Computed values

Al(Me-amd)Cl2 adsorbed on Al/Ru-terminated RuAl(110), Me-amd: N,N'-dimethylacetamidinate by rev-vdW-DF2 (remark: this method missed its lab check) -> adsorption energy ΔE_ads (exothermic negative) -2.18 eV, reaction energy of formation from solid aluminum and the gases CH₄, NH₃, HCl and H₂ -1.24 eV
wurtzite AlN in P63mc, Pt on Al's site, charge 0, spin 3/2, about C3v symmetry, nucleus: N with 3 Al at 1.87 Å and 1 Pt at 2.10 Å, 2.1 Å from the atom with the most spin by DD-PBE0 on HSE06 geometries -> isotropic hyperfine parameter A_iso of ¹⁴N 6.92 MHz, ¹⁴N dipolar HFCC A_dip (A∥ = A_iso + 2A_dip) 2.89 MHz, C_Q(¹⁴N) 2.50 MHz, spin-up minus spin-down electron count in the atom's Voronoi cell 0.263 electrons
CuAl₂ (copper dialuminide) in I4/mcm, tetragonal, random substitution of aluminum by argon, 6.2 per 100 lattice sites, or 9% of the Al sites, atoms at rest, averaged over directions by r2SCAN + Kubo-Greenwood on PBEsol geometries (remark: the lattice partly rebuilt itself on relaxing; a cell changed shape, which a film might not allow; not fully relaxed) -> residual (zero-temperature) resistivity 65.2 μΩ·cm, residual resistivity per unit defect concentration 11 μΩ cm per % of sites
SiH₃CH₃ on Si-terminated C54 TiSi₂(111) with 17.6 preadsorbed Ti atoms per nm², 1.36 nm² cell by r2SCAN+rVV10//rev-vdW-DF2 (remark: the same calculation in rev-vdW-DF2 missed its lab check on clean surfaces; the program warned about an electronic state; an adsorbed state may be short-lived; it may split as it lands) -> adsorption energy ΔE_ads (exothermic negative) -2.35 eV
Cu₂O (red copper oxide) in Pn3̄m, cubic, Zn substitutional on Cu (Zn_{Cu}), charge -1, atom: Zn with 2 O at 1.98 Å and 1 Cu at 2.48 Å, part of the defect by HSE06 ΔSCF on r2SCAN geometries (remark: such values missed their lab check, which had only other elements) -> Zn 2p core-level shift with respect to Zn_Cu in the +1 charge state -3.15 eV
GB diffusion of Cl in fcc Rh, Σ9 (114)[11̄0] symmetric tilt boundary by RPBE (remark: the same calculation in r2SCAN missed its lab check) -> Cl_Rh–V_Rh pair migration barrier along [11̄0] 1.44 eV, Cl_Rh–V_Rh pair migration barrier along [221̄] 1.72 eV, energy barrier for Cl interstitial or interstitialcy migration along [11̄0] 0.81 eV
single He atom on free-standing 1H-MoSe₂ (monolayer), O_Se substitutional defect on the upper face by HSE06-D3(BJ) on r2SCAN+rVV10 geometries (remark: r2SCAN+rVV10 missed its lab check on the few such cases measured) -> physisorption energy on the upper side, negative if bound -0.034 eV
MgF2(110), ligand transfer F* + AlCl(CH3)2 → CH3* + AlFCl(CH3), which hands CH3 to a top Mg atom (originally bonded to 5 F; already with 1 CH3 in place of as many F), 1.58 nm² cell by RPBE//r2SCAN+rVV10 (remark: not checked against measurements; the ligand ends on another atom) -> E_rxn, isolated reactants to isolated products 1.13 eV